compound	symmetry	case	method	remark	result
LiCuS	P63/mmc	(11-20) surface plane, 5.8 Å film	PBE	-	surface formation energy 0.5 J/m^2
PbSe	-	slab cut parallel to the (110) plane, about 9 Å thick	LDA	-	ionization energy 4.9 eV
Yb4S3O	Pm-3m	-	HSE06	4f levels left out	theoretical band gap 3.1 eV
Nb2CN	R-3m	-	PBE	-	N(E) within ~0.2 eV of EF 0.311 states/eV per atom; mean Fermi velocity ⟨vF⟩ 7.211 10⁵ m/s
ThPd2Si2	-	slab cut parallel to the (100) plane, about 10 Å thick, with Ni for the outermost Pd	r2SCAN	-	N(E) within ~0.2 eV of EF 0.654 states/eV per atom
In2PSb	R3m	(11-20) surface plane, 8.9 Å film	PBEsol	-	electron affinity (EA) 4.1 eV
TaNb5P6	Imm2	-	PBE	-	unit cell dimension a 3.341 Å; cell parameter along the b axis 10.04 Å; c lattice constant 11.42 Å; calculated density 7.209 g/cc; ⟨dNN⟩ 2.539 Å; shortest interatomic distance 2.539 Å
Pt3SSe5	-	Sb-on-S substitution in a sheet, 1 in 4	PBEsol	-	ΔE_sub 1.1 eV
Al3P2As	Cm	S substituting for P (site 2 of 4), 12.5% S	PBE	-	unit cell dimension a 20.48 Å; cell parameter along the b axis 3.956 Å; c lattice constant 6.819 Å; average distance from the dopant site to its 4 nearest neighbors 2.466 Å; per-atom volume change ΔV/V0 -0.431 %
ZrGe2	Cmcm	(010) surface plane, 14.9 Å film	PBEsol	-	⟨dNN⟩ 2.697 Å; height difference between the highest and lowest nuclei in the film 12.89 Å; shortest interatomic distance 2.612 Å
InAl3As4	Cm	(010) surface, 6.1 Å film	PBEsol	-	⟨dNN⟩ 2.460 Å; height difference between the highest and lowest nuclei in the film 4.708 Å; shortest interatomic distance 2.411 Å
HfPtS2Se2	Pm	Br-on-Se substitution (next to 2 Hf and 1 Pt), 1 in 8	PET-OMat-S+D3(BJ) (machine-learned potential)	-	ΔE_sub -0.5 eV